Simulation summary

| crystal | case | functional | remark | transition level above valence band of monolayer WS2 (-1/-2) [eV] |
|---|---|---|---|---|
| interstitial oxygen close to the interface of a-HfO2 on 1L WS2 | d = 3.7 Å from interface 2 into a-HfO2, bonding: 2 Hf (q = 0), 4 Hf (q = -2) | HISS | one site in one model; a metastable level in HSE06; includes a wider rearrangement of the stack; its depth differs with its charge; the same calculation in HSE06 missed its lab check | 0.16 |